SrCaAg4 (C2)
functional: PET-OMAD-S (machine-learned potential)
enthalpy of mixing ΔH_mix from the Imma end members CaAg₂ and SrAg₂: 5.528 meV/atom